compound  symmetry  case  theory  WF [eV]
monoclinic N6 Ru1 Ti3 Zr2(010)  C2/m, #12  t_film = 4.6 Å  SG4  3.18
hexagonal Al3 Ir1 Pd2 Y3(10-10)  P-62m, #189  t_film = 18.1 Å  r2SCAN+SOC  2.98
monoclinic In2 Pt2 Sr1(010)  C2/m, #12  t_film = 8.8 Å  DFT-r2SCAN  3.76
VMo2CrN4  P3m1  (11-20) surface, 6.9 Å film  DFT-r2SCAN  4.13